crystal	symmetry	theory	average distance from the Au site to its 7 nearest neighbors [Å]
Ag2AuIn3Sn2	Pm	DFT-PBE	2.876